Calculated properties

Compound & Space group & Functional & Remark & Result \\
\hline
CuNa2CsO2 & I4/mmm, No. 139 & r²SCAN & - & energy above hull (E_hull) 1 meV per atom; atomization energy per atom 3.28 eV/atom; crystal density 4.30 g/cc \\
La3ZnGa3Ge2 & P-62m & r²SCAN & - & L* 83; a* (CIELAB colour) -4; b* 2; CIELAB chroma C* 5 \\
Ag3Li3P2S8 & P1, No. 1 & r²SCAN & - & formation energy from the elements -0.68 eV/atom \\
BaScF5 & Immm & r2SCAN+SOC & - & valence-band spin splitting Δ_v 0.00 meV; valence-band linear Rashba/Dresselhaus spin-splitting coefficient 0.00 eV Å; spin-splitting energy ΔE (CB) 0.00 meV; k-linear conduction-band spin-splitting coefficient 0.00 eV Å \\
ScW2Mo8 & C2/m & r²SCAN & metallic, and in good metals electrons carry most of the heat & ratio of bulk modulus to shear modulus 2.16; speed of sound (longitudinal) 5.93 km/s; shear sound velocity 3.17 km/s; average sound velocity 3.54 km/s; T_D 418 K; theoretical minimum κ_L 1.1 W/m-K \\
FeLi4TeO6 & C2, No. 5 & r2SCAN+U & - & fully spin-polarised energy range at the top of the valence band 0.96 eV; spin splitting between the conduction band edges 0.11 eV \\
C10H10N2 & P21, No. 4 & r2SCAN+rVV10 & - & electron effective mass m* 17.00 m_e \\
Ti3N & R-3c & r²SCAN & - & bulk modulus K 167 GPa \\